At the one-shot HSE06 on r2SCAN+rVV10 orbitals and geometries level, a free-standing (111) film of 5 cation layers cut from non-polar orthorhombic (Pbcn) Hf0.5Zr0.5O2 (indexed on a 4.9 × 5.7 × 5.2 Å cell, Hf and Zr in alternate planes, with 2 × (O replaced by NH) on each face per 48 Å² cell) (remark: not checked against measurements; the bare film is only metastable; it may have no barrier to the lower form; sensitive to the arrangement of H; only metastable) shows an IP − IP_bare (each from the bulk valence band edge and averaged over both faces) of -0.67 eV.
According to one-shot HSE06 on r2SCAN+rVV10 orbitals and geometries, a T-phase (P42/nmc) ZrO2 (001) film with 4 layers of metal ions and vacuum on both sides (Miller indices referred to a 3.6 × 3.6 × 5.2 Å cell, 2 H2O adsorbed per 26 Å² surface cell on each side) (remark: not checked against measurements; it may have no barrier to the lower form; sensitive to the arrangement of H; only metastable) has an IP − IP_bare (each from the bulk valence band edge and averaged over both faces) of -2.62 eV.